First-principles data

wet-chemical oxidation of the Ge-Ge bond in the germanium model cluster GeH2(OH)-GeH3 by aqueous peracetic acid containing HF, 3 further explicit waters, etchant at 1 mol/L, its parts already together, multistep oxidation | r2SCAN-D4/SMD//B3LYP-D4 (remark: this method missed its lab check; ωB97M-V's barriers for Ge and SiGe are far above those from measured etch rates) | free energy of activation ΔG_act (25 °C, max. rise from reactants or any prior minimum) 65.5 kJ/mol | log10 of the per-bond transition state theory rate in s⁻¹ at 25 °C with 1 M preformed etchant complex 1.3
Hf_Ta in a-Ta75Si25, mean over sites | RPBE on r2SCAN geometries (remark: not checked against measurements; a learned potential made the glass; only 2 sites gave a value; sites were chosen for an easy hop of the host's atom) | vacancy binding energy, Eb, with a neighbouring Ta vacancy (positive if attractive) 0.26 eV | energy barrier for hopping into an adjacent Ta vacancy 0.36 eV | activation energy of the vacancy hop relative to that of Ta itself (difference in barriers minus vacancy binding) -0.56 eV
transition state for N diffusion into Nb(110), 1.6 N atoms/nm², between its most stable site up to 2.15 Å deep and that 2.15 to 4.3 Å deep | rev-vdW-DF2 | Δz of N from the topmost clean-surface atoms (positive outward) -2.82 angstrom | N–Nb nearest-neighbour distance 1.99 angstrom | N Bader charge -1.51 e
(2×1)-reconstructed Si0.5Ge0.5(100) surface with every dimer atom capped by a single Cl, after adsorbing 6.5 × 10¹⁴ O atoms/cm², reaction 1/2 O2(g) → O(surface), 1.23 nm² cell | HSE06//r2SCAN+rVV10 (remark: r2SCAN+rVV10 missed its lab check on metals; a rebuilt layer, which a real surface needn't reach; one random arrangement of the alloy) | mean differential reaction energy over the coverage step from 3.3 per nm² to this coverage -4.25 eV
the aqueous cleavage of the Ge-O bond of Ge(OH)F2-OSiH3 (a cluster model of SiGe's oxide) by acid hydrolysis with H3O⁺, 3 further explicit waters, etchant at 1 mol/L, associative path | PBE0-D3(BJ)/SMD//B3LYP-D4 (remark: this method missed its lab check; probably too high, as the hydronium must stay beside the bond) | free energy of the pre-reaction complex with respect to the isolated reactants at 25 °C 29.3 kJ/mol | relative Gibbs energy of TS1 (Ge-O formation, 25 °C, separated reactants taken as zero) 48.7 kJ/mol | relative Gibbs energy of intermediate 1 (adduct, 25 °C, separated reactants = 0) 19.4 kJ/mol | Gibbs energy ΔG at 25 °C of transition state 2 (2 hydrogen transfers) referenced to infinitely separated reactants 38.9 kJ/mol | Gibbs energy ΔG of the 2nd intermediate (addition complex) relative to the infinitely separated reactants at 25 °C 29.6 kJ/mol | G_rel of the 3rd TS (H transfer, T = 25 °C, zero at separated reactants) 32.7 kJ/mol
SiC [#186], C vacancy at the Si core of the basal 90° Shockley partial, 4H polytype, Burgers vector 1/3⟨1-100⟩, line along ⟨11-20⟩, glide plane (0001), core structure: glide set, with the single-period reconstruction, one defect per 12.3 Å of line | DFT-r2SCAN (remark: not checked against measurements) | charge transition level ε(+2/+1) at the dislocation core, relative to the bulk VBM 0.61 eV | charge transition level ε(+1/0) at the dislocation core, relative to the bulk VBM 0.85 eV | charge transition level ε(0/-1) at the dislocation core, relative to the bulk VBM 1.86 eV | charge transition level ε(+2/+1) in the bulk, relative to the VBM 1.23 eV | charge transition level ε(+1/0) in the bulk, relative to the VBM 1.44 eV | charge transition level ε(0/-1) in the bulk, relative to the VBM 2.24 eV
Zn4SeS3 [#215], Zn-site Al, an ordered alloy | DFT-r2SCAN | net atomic charge of Al from Bader analysis, defect charge state +1 2.34 e
diamond cubic Si [#227], substitutional Au next to an interstitial Li atom, charge 0, spin 1, about C3v symmetry, nucleus: Si with 4 Si at 2.35 to 2.36 Å, 3.84 Å from the atom with the most spin, mean of 6 alike | DFT-HSE06 (remark: the ground state is unsure; the isotropic part lacks core polarization) | eigenvalue of A(²⁹Si) closest to zero -3.28 MHz | middle principal silicon-29 HFC value by magnitude -3.55 MHz | silicon-29 hyperfine interaction along the principal axis of strongest coupling -8.77 MHz